Simulation summary

free-standing (101) slab of tetragonal (P42/nmc) Hf<sub>0.5</sub>Zr<sub>0.5</sub>O<sub>2</sub> with 6 cation layers, indexed on a 3.6 × 3.6 × 5.2 Å cell, Hf and Zr in alternate planes, with 2 H2O taken up on each face, doped with 1 La for Hf and 1 interstitial H per 45 Å² cell, dopants in the second cation layer at the face with the higher vacuum level before doping by LDA on r²SCAN+rVV10 geometries (remark: not checked against measurements) => solution energy E<sub>sol</sub> referenced to h-La<sub>2</sub>O<sub>3</sub>, H<sub>2</sub>O and m-HfO<sub>2</sub> -0.461 eV per La